According to r²SCAN+SOC, the (0001) face of Pt4B [R-3m] (film 21.0 angstroms in thickness) has an electron work function of 5.53 eV.
According to DFT-HSE06, Te_Se in SnHgTl2Se4 [I-42m] (6.25% Te substitution) (remark: doubtful: the cells may differ in a second way, such as a distortion that only some of them made, so their differences needn't come from the stated change) has a unit-cell parameter a of 8.337 Å, a lattice constant c of 6.988 Å, an average distance from the dopant site to its 2 nearest neighbors of 2.766 Å and a change in average atomic volume of 3.404 %.
According to DFT-r2SCAN, Mg substituting for Zn in Ru2ZnAl3 [P4/mmm] (1 in 4) has a unit-cell parameter a of 3.105 Å, a lattice constant c of 8.632 Å, an average distance from the dopant site to its 10 nearest neighbors of 2.749 Å and a change in average atomic volume of 1.433 %.
At the DFT-r2SCAN level, Ga_B in TaTi2B6 [P6/mmm] (1-in-18 replacement) shows a density of electronic states g(E) within roughly 0.4 eV on either side of the Fermi level of 0.226 states/eV per atom.
According to DFT-HSE06, Mn2RuC6N6 [P-31m] has a computed largest eigenvalue gap in the neighborhood of the Fermi level of 4.606 eV, a computed HOMO-LUMO gap of 4.606 eV and a largest local spin magnetic moment μ_spin of 4.494 μB.
At the DFT-PBEsol level, neutral V_O (site 3 of 4) in ThBaP2O8 [C2/c] (relative to the pure elements, supercell of 48 atoms) (remark: doubtful: the cell isn't fully relaxed) shows a formation energy E_f of 4.74 eV.
At the vdW-DF2 level, the (11-20) face of GaMg [P-6m2] (film 7.9 angstroms in thickness) shows a density of electronic states g(E) within roughly 0.2 eV on either side of the Fermi level of 0.418 states/eV per atom.
At the DFT-HSE06 level, Pb_Hf (site 1 of 2) in Nb3TaHf2N6 [P3m1] (1-in-8 replacement) shows a ΔE_sub of 7.67 eV.